1. ZrGeTe4 (Cmc21), sheet, 2 layers: vdW-DF2 electron affinity (EA) 4.3 eV
2. MgZn2S3 (Cm), (010) surface, 11.5 Å film: optB88-vdW γ$_{surf}$ 0.7 J m-2